Q: What does PET-OMat-S (machine-learned potential) give for orthorhombic Ir2CoScB2 in Cccm (biaxially strained by +1% in the (010) plane) (remark: without LO-TO splitting)?
A: The highest-frequency Γ mode without LO–TO splitting is 788 cm-1.

Task: estimate the GGA-PBEsol result for Cd2AlPN4 in Pmn21 (remark: without LO-TO splitting).
Answer: highest-frequency Γ mode without LO–TO splitting 940 cm-1

Task: estimate the PET-OMat-S (machine-learned potential) result for Co4Ga3Ge in P4/mmm (-0.5% uniaxial strain along [110]) (remark: without LO-TO splitting).
Answer: highest-frequency Γ mode without LO–TO splitting 233 cm-1

Q: What does rVV10 give for orthorhombic InSbSe3 in Cmc21 (under uniaxial strain of +1.5% in the [100] direction) (remark: without LO-TO splitting)?
A: The highest-frequency Γ mode without LO–TO splitting is 202 cm-1.

Q: What does GGA-PBEsol give for orthorhombic Al4TaTi in Amm2 (remark: without LO-TO splitting)?
A: The highest-frequency Γ mode without LO–TO splitting is 369 cm-1.

Q: What does GGA-PBEsol give for Sr2AlNbO6 in Fm-3m (+1% biaxial strain in the (001) plane) (remark: without LO-TO splitting)?
A: The highest-frequency Γ mode without LO–TO splitting is 825 cm-1.

Q: What does HISS give for Be2CdPbSe4 in I-4 (remark: without LO-TO splitting)?
A: The highest-frequency Γ mode without LO–TO splitting is 475 cm-1.

Q: What does PBE0 give for monoclinic CsCl2 in C2/m (lattice parameters set to CsBr2 values) (remark: without LO-TO splitting)?
A: The highest-frequency Γ mode without LO–TO splitting is 470 cm-1.

Q: What does PET-OMat-S (machine-learned potential) give for BaPd2Al in Pmmn (remark: without LO-TO splitting)?
A: The highest-frequency Γ mode without LO–TO splitting is 284 cm-1.

Q: What does GGA-PBEsol give for monoclinic Cd2SnK2Te4 in C2/m (remark: without LO-TO splitting)?
A: The highest-frequency Γ mode without LO–TO splitting is 162 cm-1.

Task: estimate the r²SCAN result for trigonal CuNiCo in P3m1 (remark: without LO-TO splitting).
Answer: highest-frequency Γ mode without LO–TO splitting 268 cm-1

Task: estimate the r2SCAN+D3(BJ) result for trigonal Sn2ZrSe6 in P-3m1 (lattice parameters set to ZrPt2Se6 values) (remark: without LO-TO splitting).
Answer: highest-frequency Γ mode without LO–TO splitting 276 cm-1

Task: estimate the HSE06+D3 result for rhombohedral ZrCu2Cl6 in R-3 (remark: without LO-TO splitting).
Answer: highest-frequency Γ mode without LO–TO splitting 327 cm-1

Task: estimate the HSE12s result for cubic PdGe in P213 (under 10 GPa) (remark: without LO-TO splitting).
Answer: highest-frequency Γ mode without LO–TO splitting 209 cm-1

Q: What does r²SCAN give for Au2HgSnTe4 in I-42m (remark: without LO-TO splitting)?
A: The highest-frequency Γ mode without LO–TO splitting is 173 cm-1.

Task: estimate the r²SCAN result for trigonal CV2 in P-3m1 (remark: without LO-TO splitting).
Answer: highest-frequency Γ mode without LO–TO splitting 684 cm-1

Task: estimate the GFN1-xTB (tight binding) result for trigonal Al6PAs4Sb in P3m1 (lattice parameters set to Ga6PAs4Sb values) (remark: without LO-TO splitting).
Answer: highest-frequency Γ mode without LO–TO splitting 350 cm-1

Q: What does r²SCAN give for trigonal Al3NPAs in P3m1 (remark: without LO-TO splitting)?
A: The highest-frequency Γ mode without LO–TO splitting is 714 cm-1.

Task: estimate the BLYP result for wolframite-type MoMgO4 (remark: without LO-TO splitting).
Answer: highest-frequency Γ mode without LO–TO splitting 850 cm-1

Q: What does MACE-MPA-0+D3(BJ) (machine-learned potential) give for InSiTe3 in P-31m (+2.4% biaxial strain in the (0001) plane, other dimensions held) (remark: without LO-TO splitting)?
A: The highest-frequency Γ mode without LO–TO splitting is 484 cm-1.

Q: What does GGA-PBEsol give for cubic AlPtAuMg in F-43m (remark: without LO-TO splitting)?
A: The highest-frequency Γ mode without LO–TO splitting is 295 cm-1.

Task: estimate the vdW-DF-C09 result for SrMg2H6 in P-31m (-2.25% biaxial strain in the (11-20) plane, other dimensions held) (remark: without LO-TO splitting).
Answer: highest-frequency Γ mode without LO–TO splitting 1399 cm-1

Q: What does PET-OMAD-S+D3(BJ) (machine-learned potential) give for monoclinic SnMgLi2Se4 in P2/m (remark: without LO-TO splitting)?
A: The highest-frequency Γ mode without LO–TO splitting is 332 cm-1.

Task: estimate the GGA-PBEsol result for tetragonal Ru2ScGeP in I4mm (lattice parameters set to LaRu2GeP values) (remark: without LO-TO splitting).
Answer: highest-frequency Γ mode without LO–TO splitting 345 cm-1

Task: estimate the PET-MAD-S 1.6 (machine-learned potential) result for rhombohedral SnPb2Mg2S5 in R3m (remark: without LO-TO splitting).
Answer: highest-frequency Γ mode without LO–TO splitting 327 cm-1

Q: What does GGA-PBEsol give for cubic AuNiTe in F-43m (remark: without LO-TO splitting)?
A: The highest-frequency Γ mode without LO–TO splitting is 185 cm-1.

Task: estimate the r²SCAN result for tetragonal RhZr2Mg in P4mm (under uniaxial strain of +1% in the [110] direction) (remark: without LO-TO splitting).
Answer: highest-frequency Γ mode without LO–TO splitting 284 cm-1

Q: What does MACE-MPA-0 (machine-learned potential) give for orthorhombic BiAuRb2 in Cmcm (remark: without LO-TO splitting)?
A: The highest-frequency Γ mode without LO–TO splitting is 146 cm-1.

Task: estimate the DFT-LDA result for cubic PbGaSc3 in Pm-3m (remark: without LO-TO splitting).
Answer: highest-frequency Γ mode without LO–TO splitting 363 cm-1

Task: estimate the PET-MAD-S 1.6 (machine-learned potential) result for monoclinic TaLiF6 in C2/m (remark: without LO-TO splitting).
Answer: highest-frequency Γ mode without LO–TO splitting 695 cm-1

Q: What does r2SCAN+D3(BJ) give for monoclinic Au4H4SeS3 in Cm (biaxially strained by -2.4% in the (100) plane) (remark: without LO-TO splitting)?
A: The highest-frequency Γ mode without LO–TO splitting is 2527 cm-1.

Task: estimate the GFN1-xTB (tight binding) result for tetragonal CuAg3Cl4 in I-42m (remark: without LO-TO splitting).
Answer: highest-frequency Γ mode without LO–TO splitting 247 cm-1